Calculated properties

formula, symmetry, system, method, result
chalcopyrite AgInS2, I-42d, "V substituting for Ag, 25% V", PBEsol+DMFT, largest lasting moment of a d shell in the paramagnet 3.698 μB; largest instantaneous moment of a d shell 3.784 μB
TaNb2MoS8, P-6m2, "neutral S vacancy (site 4 of 4), 48-atom cell", PBEsol+DMFT, largest lasting moment of a d shell in the paramagnet 0.244 μB; largest instantaneous moment of a d shell 1.746 μB
BaLaTi2O5, P4/mmm, -, PBEsol+DMFT, largest lasting moment of a d shell in the paramagnet 0.185 μB; largest instantaneous moment of a d shell 1.335 μB
Co1 Na1 Ni2 O6, "C2/m, monoclinic", -, PBEsol+DMFT, largest lasting moment of a d shell in the paramagnet 0.044 μB; largest instantaneous moment of a d shell 1.184 μB
Mo1 O4 Sr2, "Fmmm, orthorhombic", -, PBEsol+DMFT, largest lasting moment of a d shell in the paramagnet 0.869 μB; largest instantaneous moment of a d shell 1.854 μB; mass enhancement of the quasiparticles 2.048
C2 P2 Ti1 V3, "P3m1, trigonal", "neutral phosphorus vacancy (Vac(P)) (next to 3 Ti and 3 V), 32-atom cell", PBEsol+DMFT, largest lasting moment of a d shell in the paramagnet 0.137 μB; largest instantaneous moment of a d shell 1.794 μB
Rh2 Ta1, "Pnma, orthorhombic", -, PBEsol+DMFT, largest lasting moment of a d shell in the paramagnet 0.054 μB; largest instantaneous moment of a d shell 1.249 μB; mass enhancement of the quasiparticles 1.082
Ba1 Rh1 Zn2, "R3m, rhombohedral", -, PBEsol+DMFT, largest lasting moment of a d shell in the paramagnet 0.038 μB; largest instantaneous moment of a d shell 0.936 μB; mass enhancement of the quasiparticles 1.035
N4 Sc3 Ti1, "Cmmm, orthorhombic", "hydrogen atom occupying a nitrogen lattice site (H(N)) (next to 5 Sc and 1 Ti), 1 in 16", PBEsol+DMFT, largest lasting moment of a d shell in the paramagnet 0.077 μB; largest instantaneous moment of a d shell 1.395 μB
Pd3 S2, "R32, rhombohedral", -, PBEsol+DMFT, largest lasting moment of a d shell in the paramagnet 0.022 μB; largest instantaneous moment of a d shell 0.861 μB; mass enhancement of the quasiparticles 1.096
Mg2RuSn, P63/mmc, "(0001) surface, 8.6 Å film", PBEsol+DMFT, largest lasting moment of a d shell in the paramagnet 0.108 μB; largest instantaneous moment of a d shell 1.353 μB; mass enhancement of the quasiparticles 1.119
(100)-oriented Ag1 Au1 Mn1 surface, "I4mm, tetragonal", 5.0 Å film, PBEsol+DMFT, largest lasting moment of a d shell in the paramagnet 3.981 μB; largest instantaneous moment of a d shell 4.030 μB
(100)-oriented Ga1 Nb1 Zn1 surface, "P4/nmm, tetragonal", 3.7 Å film, PBEsol+DMFT, largest lasting moment of a d shell in the paramagnet 0.205 μB; largest instantaneous moment of a d shell 1.782 μB; mass enhancement of the quasiparticles 1.110
Co3ZnC, Pm-3m, "Cd substituting for Zn, 12.5% Cd", PBEsol+DMFT, largest lasting moment of a d shell in the paramagnet 0.388 μB; largest instantaneous moment of a d shell 1.443 μB
Co1 Ir1 Mg1 Zr1, "F-43m, cubic", -, PBEsol+DMFT, largest lasting moment of a d shell in the paramagnet 0.248 μB; largest instantaneous moment of a d shell 1.431 μB
Co1 P1 Ta4, "I422, tetragonal", -, PBEsol+DMFT, largest lasting moment of a d shell in the paramagnet 0.116 μB; largest instantaneous moment of a d shell 1.460 μB